Simulation summary

When fergusonite SmNbO4 is calculated with PBE0 (remark: of the electrons alone, at long wavelengths), the refractive index is 2.04 and the birefringence is 0.0984.